First-principles data

We ran r2SCAN+rVV10 on the reaction Ca-O + H2 → Ca-H + H-O of one molecule with one Ca-O bond in amorphous-phase CaMgSi2O6 (at one 2.45 Å bond picked for a low product, with the attacked Ca bonded to 5 O, and the leaving O to 1 Si, 1 Mg and 1 Ca at angles of 98° and 137° to the bond, at the transition state) (remark: a learned potential made the glass; other bonds change too) and found that its imaginary wavenumber with the rest of the glass held still is 312 cm-1, its distance from the attacked Ca to the leaving O is 3.46 Å, its distance from the attacked Ca to the molecule's attacking H is 2.20 Å, its distance from the molecule's attacking H to the transferred H is 1.56 Å and its distance from the leaving O to the transferred H is 1.00 Å.